Simulation summary

We ran LC-ωPBE on As1 Cd1 Fr2 Sb1 Zn1 [Cm] and found that its energy of mixing from Fr2ZnCdAs2 and Fr2ZnCdSb2 in the P-6m2 structure is 8.793 meV/atom.
We ran HSE on As1 Cd2 Fr4 Sb3 Zn2 [Imm2] and found that its energy of mixing from Fr2ZnCdAs2 and Fr2ZnCdSb2 in the P-6m2 structure is 24.37 meV/atom.